Simulation summary

r2SCAN meta-GGA run on MgZr3Pd12 [P4/mmm], neutral Mg-on-Pd antisite (site 3 of 5), 32-atom cell, from the pure elements finished: formation energy = 1.0 eV
mBEEF run on potassium titanium niobium oxide (K3TiNb2O9) [P-3m1, trigonal] finished: density of states within about 0.4 eV of the Fermi level = 0.387 states/eV per atom